First-principles data

We ran rSCAN on AuHg3O2 (space group Pmma) and found that its calculated band gap is 0.00 eV.
We ran PET-MAD-S 1.6 (machine-learned potential) on PdTa2S4TeSe (space group Cm) (remark: doubtful: it includes the strain energy of another functional's geometry) and found that its formation energy is -0.85 eV/atom.
We ran PET-OMat-S (machine-learned potential) on ordered ZnSe$_{0.75}$Te$_{0.25}$ (space group #156) and found that its formation energy is -0.63 eV/atom.
We ran PBE+D3(BJ) on $\mathrm{Bi_{Se}}$ (q = 0) (next to 1 Bi and 5 Sb) in BiSb$_{3}$Se$_{2}$Te$_{4}$ (space group #1) (30-atom supercell) and found that its mean outward shift of the defect site's first shell of neighbours is 0.080 Å and its largest shift of a host atom is 0.197 Å.